1. cubic scandium trialuminide [Pm-3m], Cu₃Au-type, simple shear on the (001) plane in the [110] direction, other stress components relaxed: r²SCAN (remark: past the first instability in r2SCAN) distance between the Al-Al neighbours that the load stretches most (at 24.5% shear strain) 3.253 Å, distance between the Al-Al neighbours that the load stretches most (at 28% shear strain) 3.315 Å, distance between the Al-Al neighbours that the load stretches most (at 31.5% shear strain) 3.380 Å, distance between the Al-Al neighbours that the load stretches most (at 35% shear strain) 3.446 Å